Computed values

Crystal  Symmetry  Functional  Result
C11H15ClN4  P21, No. 4  r2SCAN+rVV10  nearest-neighbour C–H distance 1.07 Å; nearest-neighbour C–N distance 1.16 Å; nearest-neighbour H–Cl distance 2.26 Å
CrFeNi6  P4/mmm, No. 123  DFT-r2SCAN  ΔHf -0.05 eV atom⁻¹